When Li2NiMn3O8 (P4332) is calculated with r²SCAN+U, the number of 3d electrons per nickel atom in filled states is 8.2, the nickel 3d band centre (filled states only, valence band top at zero) is -2.22 eV, the number of 3d electrons per manganese atom in filled states is 4.8, the manganese 3d band centre (filled states only, valence band top at zero) is -4.06 eV, the number of 2p electrons per oxygen atom in filled states is 5.0 and the oxygen 2p band centre (filled states only, valence band top at zero) is -3.07 eV.
We ran r2SCAN on Sr3Ca12Y (P4/mmm) and found that its number of 4d electrons per yttrium atom in filled states is 2.4 and its centre of gravity of the occupied Y 4d states with respect to the Fermi energy is -0.63 eV.
When Hf2Se3 (P21/m) is calculated with r2SCAN, the number of 5d electrons per hafnium atom in filled states is 2.9, the number of 4p electrons per selenium atom in filled states is 4.5 and the centre of gravity of the occupied Se 4p states with respect to the Fermi energy is -4.37 eV.
We ran r²SCAN+rVV10 on C14H12CoN4 (C2/c) and found that its number of 1s electrons per hydrogen atom in filled states is 0.7 and its hydrogen 1s band centre (filled states only, valence band top at zero) is -6.06 eV.
We ran r²SCAN+rVV10 on C6H16Cu2N2O12 (P-1) and found that its number of 2p electrons per carbon atom in filled states is 2.2, its carbon 2p band centre (filled states only, valence band top at zero) is -6.11 eV, its number of 2p electrons per oxygen atom in filled states is 4.9 and its oxygen 2p band centre (filled states only, valence band top at zero) is -4.18 eV.
We ran r2SCAN on AgBi2NpO8 (P-1) and found that its number of 4d electrons per silver atom in filled states is 9.1, its silver 4d band centre (filled states only, valence band top at zero) is -4.37 eV, its number of 6s electrons per bismuth atom in filled states is 1.7, its bismuth 6s band centre (filled states only, valence band top at zero) is -8.21 eV, its number of 6p electrons per bismuth atom in filled states is 1.2 and its bismuth 6p band centre (filled states only, valence band top at zero) is -3.84 eV.
When cerium fluorosulfide (P4/nmm) is calculated with r2SCAN, the number of 2p electrons per fluorine atom in filled states is 5.5 and the fluorine 2p band centre (filled states only, valence band top at zero) is -6.77 eV.
When CrRu5 (Cm) is calculated with r2SCAN, the number of 3d electrons per chromium atom in filled states is 4.9, the centre of gravity of the occupied Cr 3d states with respect to the Fermi energy is -2.14 eV, the number of 4d electrons per ruthenium atom in filled states is 7.2 and the centre of gravity of the occupied Ru 4d states with respect to the Fermi energy is -3.13 eV.
When Ti5P3 (Pnma) is calculated with r2SCAN, the number of 3d electrons per titanium atom in filled states is 3.1, the centre of gravity of the occupied Ti 3d states with respect to the Fermi energy is -2.10 eV, the number of 3p electrons per phosphorus atom in filled states is 3.9 and the centre of gravity of the occupied P 3p states with respect to the Fermi energy is -4.39 eV.
When CdHf(BO3)2 (R-3) is calculated with r2SCAN, the number of 2p electrons per oxygen atom in filled states is 5.0 and the oxygen 2p band centre (filled states only, valence band top at zero) is -2.90 eV.
When ordered Mg0.5Zn2.5Pt (Immm) is calculated with r2SCAN, the number of 5d electrons per platinum atom in filled states is 9.4, the centre of gravity of the occupied Pt 5d states with respect to the Fermi energy is -3.68 eV, the number of 3d electrons per zinc atom in filled states is 10 and the centre of gravity of the occupied Zn 3d states with respect to the Fermi energy is -7.60 eV.
We ran r²SCAN+rVV10 on K2UZr2Te6 (C2/m) and found that its number of 3p electrons per potassium atom in filled states is 6.0, its centre of gravity of the occupied K 3p states with respect to the Fermi energy is -15.23 eV, its number of 6d electrons per uranium atom in filled states is 2.4, its number of 5f electrons per uranium atom in filled states is 3.0, its centre of gravity of the occupied U 5f states with respect to the Fermi energy is -0.93 eV and its number of 4d electrons per zirconium atom in filled states is 2.8.
When ZrMnNiSi2 (I-4m2) is calculated with r2SCAN, the number of 4d electrons per zirconium atom in filled states is 3.2, the centre of gravity of the occupied Zr 4d states with respect to the Fermi energy is -2.65 eV, the number of 3d electrons per manganese atom in filled states is 5.9, the centre of gravity of the occupied Mn 3d states with respect to the Fermi energy is -2.57 eV, the number of 3d electrons per nickel atom in filled states is 8.9 and the centre of gravity of the occupied Ni 3d states with respect to the Fermi energy is -2.54 eV.
When Tl2Pb3CeSe6 (C2/m) is calculated with r²SCAN+rVV10, the number of 5d electrons per cerium atom in filled states is 2.1, the number of 4f electrons per cerium atom in filled states is 1.0, the cerium 4f band centre (filled states only, valence band top at zero) is -1.00 eV, the number of 4p electrons per selenium atom in filled states is 4.5 and the selenium 4p band centre (filled states only, valence band top at zero) is -2.12 eV.
When neodymium dioxymonocyanamide (P-3m1) is calculated with r2SCAN, the number of 5d electrons per neodymium atom in filled states is 1.2, the neodymium 5d band centre (filled states only, valence band top at zero) is -2.57 eV, the number of 2p electrons per carbon atom in filled states is 1.9, the carbon 2p band centre (filled states only, valence band top at zero) is -4.44 eV, the number of 2p electrons per oxygen atom in filled states is 4.8 and the oxygen 2p band centre (filled states only, valence band top at zero) is -1.87 eV.
When K2CeUN4 (P2/m) is calculated with r2SCAN, the number of 3p electrons per potassium atom in filled states is 6.0, the potassium 3p band centre (filled states only, valence band top at zero) is -14.17 eV, the number of 5d electrons per cerium atom in filled states is 1.7, the cerium 5d band centre (filled states only, valence band top at zero) is -2.25 eV, the number of 4f electrons per cerium atom in filled states is 1.0 and the cerium 4f band centre (filled states only, valence band top at zero) is -0.94 eV.
When Sr2Zn3(PO4)2(TeO3)2 (P21/c) is calculated with r2SCAN, the number of 5p electrons per tellurium atom in filled states is 1.9, the tellurium 5p band centre (filled states only, valence band top at zero) is -3.94 eV, the number of 2p electrons per oxygen atom in filled states is 5.1 and the oxygen 2p band centre (filled states only, valence band top at zero) is -2.65 eV.
When C10H20Br2GeS4 (P2/c) is calculated with r²SCAN+rVV10, the number of 3p electrons per sulfur atom in filled states is 4.1, the number of 4p electrons per bromine atom in filled states is 5.4 and the bromine 4p band centre (filled states only, valence band top at zero) is -2.35 eV.
We ran r²SCAN+rVV10 on C11H19Cl2FeN2PS (P-1) and found that its number of 2p electrons per carbon atom in filled states is 2.8, its carbon 2p band centre (filled states only, valence band top at zero) is -6.16 eV, its number of 3p electrons per phosphorus atom in filled states is 1.8, its phosphorus 3p band centre (filled states only, valence band top at zero) is -6.45 eV, its number of 3p electrons per sulfur atom in filled states is 4.6 and its sulfur 3p band centre (filled states only, valence band top at zero) is -3.45 eV.
We ran r²SCAN+U on calcite-type manganese(II) carbonate and found that its number of 3d electrons per manganese atom in filled states is 5.2, its manganese 3d band centre (filled states only, valence band top at zero) is -2.08 eV, its number of 2p electrons per carbon atom in filled states is 1.4, its carbon 2p band centre (filled states only, valence band top at zero) is -7.17 eV, its number of 2p electrons per oxygen atom in filled states is 4.9 and its oxygen 2p band centre (filled states only, valence band top at zero) is -4.37 eV.
When GeAs2Te4 (Pnma) is calculated with r²SCAN+rVV10, the number of 4s electrons per germanium atom in filled states is 1.9, the germanium 4s band centre (filled states only, valence band top at zero) is -7.19 eV, the number of 4p electrons per germanium atom in filled states is 2.2, the germanium 4p band centre (filled states only, valence band top at zero) is -3.49 eV, the number of 4s electrons per arsenic atom in filled states is 1.9 and the arsenic 4s band centre (filled states only, valence band top at zero) is -10.69 eV.
We ran r²SCAN+rVV10 on Th6PdSb2 (P-62m) and found that its number of 5s electrons per antimony atom in filled states is 1.4, its centre of gravity of the occupied Sb 5s states with respect to the Fermi energy is -9.65 eV, its number of 5p electrons per antimony atom in filled states is 3.3 and its centre of gravity of the occupied Sb 5p states with respect to the Fermi energy is -3.07 eV.
When Mg6Pt2Au (Immm) is calculated with r2SCAN, the number of 5d electrons per platinum atom in filled states is 9.6, the centre of gravity of the occupied Pt 5d states with respect to the Fermi energy is -3.30 eV, the number of 5d electrons per gold atom in filled states is 9.9 and the centre of gravity of the occupied Au 5d states with respect to the Fermi energy is -5.27 eV.
When LaMgNiZn2 (Imm2) is calculated with r2SCAN, the number of 5d electrons per lanthanum atom in filled states is 2.7, the centre of gravity of the occupied La 5d states with respect to the Fermi energy is -2.09 eV, the number of 4f electrons per lanthanum atom in filled states is 0.2, the centre of gravity of the occupied La 4f states with respect to the Fermi energy is -1.34 eV, the number of 3d electrons per nickel atom in filled states is 9.0 and the centre of gravity of the occupied Ni 3d states with respect to the Fermi energy is -1.71 eV.
We ran r2SCAN on TaCoCuGa (F-43m) and found that its number of 4s electrons per gallium atom in filled states is 1.1, its gallium 4s band centre (filled states only, valence band top at zero) is -7.91 eV, its number of 4p electrons per gallium atom in filled states is 2.8 and its gallium 4p band centre (filled states only, valence band top at zero) is -3.86 eV.
When RbAcSiSe4 (P21/m) is calculated with r²SCAN+rVV10, the number of 4p electrons per selenium atom in filled states is 4.6 and the selenium 4p band centre (filled states only, valence band top at zero) is -1.80 eV.
We ran r2SCAN on boron trioxide (P212121) and found that its number of 2p electrons per boron atom in filled states is 1.1, its boron 2p band centre (filled states only, valence band top at zero) is -6.14 eV, its number of 2p electrons per oxygen atom in filled states is 4.9 and its oxygen 2p band centre (filled states only, valence band top at zero) is -3.96 eV.
We ran r²SCAN+rVV10 on BaCuTaS4 (P21/m) and found that its number of 5p electrons per barium atom in filled states is 6.0, its barium 5p band centre (filled states only, valence band top at zero) is -13.56 eV, its number of 3d electrons per copper atom in filled states is 9.6, its copper 3d band centre (filled states only, valence band top at zero) is -2.37 eV, its number of 5d electrons per tantalum atom in filled states is 3.8 and its number of 3p electrons per sulfur atom in filled states is 4.8.
We ran r²SCAN+rVV10 on Na3Bi3US8 (R-3m) and found that its number of 3p electrons per sulfur atom in filled states is 4.8 and its sulfur 3p band centre (filled states only, valence band top at zero) is -2.92 eV.
When LaAg2In2 (I4/mmm) is calculated with r2SCAN, the number of 5d electrons per lanthanum atom in filled states is 2.0, the centre of gravity of the occupied La 5d states with respect to the Fermi energy is -1.84 eV, the number of 4f electrons per lanthanum atom in filled states is 0.1, the centre of gravity of the occupied La 4f states with respect to the Fermi energy is -1.36 eV, the number of 4d electrons per silver atom in filled states is 9.7 and the centre of gravity of the occupied Ag 4d states with respect to the Fermi energy is -5.11 eV.
When La2In3Ge2 (C2/m) is calculated with r2SCAN, the number of 5p electrons per indium atom in filled states is 1.8, the centre of gravity of the occupied In 5p states with respect to the Fermi energy is -2.89 eV, the number of 4s electrons per germanium atom in filled states is 1.3, the centre of gravity of the occupied Ge 4s states with respect to the Fermi energy is -8.49 eV, the number of 4p electrons per germanium atom in filled states is 2.7 and the centre of gravity of the occupied Ge 4p states with respect to the Fermi energy is -2.75 eV.
We ran r2SCAN on Cs2SeOF4 (Cmcm) and found that its number of 2p electrons per fluorine atom in filled states is 5.6 and its fluorine 2p band centre (filled states only, valence band top at zero) is -2.29 eV.